First-principles data

PBEsol run on AlAs8Ga4In2Sc in Pm finished: energy of mixing from In3Ga4AlAs8 and Sc3Ga4AlAs8 in the Pm structure = 2.889 meV/atom